Computed values

MnAgAu6 (Amm2)
functional: r²SCAN
largest spin moment within a sphere: 4.40 μB